orthorhombic LiC (Immm) by GW (G0W0@PBE) => calculated energy band gap 5.42 eV
tetragonal NbMo2 (I4/mmm) by DFT (PBEsol) => crystallographic density D_x 9.855 g/cm³, avg. NN distance r_NN 2.730 angstrom, lattice constant a 3.169 angstrom, lattice parameter c 9.559 angstrom, mean distance d_avg of the 8 nearest atoms from the Nb site 2.769 angstrom